α-cristobalite SiO₂(101) with a single-silanol density of 4.9 nm⁻², band of the rock of CH3 bonded to C (the lower in wavenumber of 2 such; 2 modes per cell) at the reacting site after the step O-H* + Hf(MeCp)2Me(OMe) → O-Hf(MeCp)2Me* + MeOH, 1.6 nm² supercell
functional: rev-vdW-DF2
remark: such values missed their lab check in r2SCAN+rVV10; the product may have lower forms
harmonic vibrational frequency (intensity-weighted average): 963 cm⁻¹